Computed values

According to DFT (PBE), cubic barium stannate (Pm-3m) (under biaxial strain of +3% in the (111) plane) has an elastic strain energy of 20.82 meV/atom and an average in-plane stress (tensile positive) of 7.421 GPa.